DFT results

| Formula | Symmetry | Functional | Formation energy [eV/atom] | measured |
|---|---|---|---|---|
| TaV2C2 | Immm | DFT (PBEsol) | -0.62 | - |
| AgGaSe2 | P-4m2 | PBEsol+D3(BJ) | -0.31 | AgGaSe2 (I-42d): formation enthalpy -239.4 kJ/mol (298 K, EMF) |
| ZrTaC2 | P-3m1 | MS1 | -0.71 | - |
| Au2CdSiSe2Te2 | Fmm2 | DFT (r2SCAN) | -0.20 | - |